We ran r²SCAN on orthorhombic VCdAgO4 [Pnma, No. 62] and found that its V–O nearest-neighbor distance is 1.69 Å, its Cd–O nearest-neighbor distance is 2.24 Å and its Ag–O nearest-neighbor distance is 2.31 Å.
We ran r²SCAN on monoclinic ErPN2 [P21/m, No. 11] and found that its P–N nearest-neighbor distance is 1.61 Å and its Er–N nearest-neighbor distance is 2.28 Å.
When monoclinic Np2AgNa3Te6 [C2/m, No. 12] is calculated with r2SCAN+rVV10, the Np–Te nearest-neighbor distance is 3.05 Å, the Ag–Te nearest-neighbor distance is 3.10 Å and the Na–Te nearest-neighbor distance is 3.18 Å.
When hexagonal Ga2Ti6C [P-62m, No. 189] is calculated with r²SCAN, the Ti–C nearest-neighbor distance is 2.26 Å and the Ti–Ga nearest-neighbor distance is 2.67 Å.
When orthorhombic TiZrCuO5 [P212121, No. 19] is calculated with r2SCAN+U, the Ti–O nearest-neighbor distance is 1.85 Å, the Cu–O nearest-neighbor distance is 1.93 Å and the Zr–O nearest-neighbor distance is 2.09 Å.
We ran r2SCAN+U on monoclinic Ca3Cu2NiP4O16 [P21, No. 4] and found that its P–O nearest-neighbor distance is 1.51 Å, its Cu–O nearest-neighbor distance is 1.90 Å, its Ni–O nearest-neighbor distance is 2.00 Å and its Ca–O nearest-neighbor distance is 2.29 Å.
When trigonal Os2RbCs3O8 [P-3m1, No. 164] is calculated with r²SCAN, the Os–O nearest-neighbor distance is 1.77 Å, the Rb–O nearest-neighbor distance is 2.78 Å and the Cs–O nearest-neighbor distance is 2.88 Å.
When Sr3Co2CmO8 [Cm] is calculated with r2SCAN+U, the Co–O nearest-neighbor distance is 1.90 Å, the nearest-neighbour distance d(Cm–O) is 2.37 Å and the Sr–O nearest-neighbor distance is 2.43 Å.
When monoclinic AgLaCaTe3 [P21/m, No. 11] is calculated with r2SCAN+rVV10, the Ag–Te nearest-neighbor distance is 2.82 Å, the La–Te nearest-neighbor distance is 3.18 Å and the Ca–Te nearest-neighbor distance is 3.23 Å.
When hexagonal Mg6Y2La [P6/mmm, No. 191] is calculated with r²SCAN, the first-neighbor distance r(Mg–Mg) is 2.95 Å, the first-neighbor distance r(La–La) is 3.38 Å and the first-neighbor distance r(Y–Y) is 3.38 Å.
When LiMnOTe [Pmma] is calculated with r²SCAN, the Mn–O nearest-neighbor distance is 1.89 Å, the Li–O nearest-neighbor distance is 1.99 Å and the Mn–Te nearest-neighbor distance is 2.86 Å.
When triclinic Re2O4Cl5 [P1, No. 1] is calculated with r2SCAN+rVV10, the Re–O nearest-neighbor distance is 1.66 Å and the Re–Cl nearest-neighbor distance is 2.19 Å.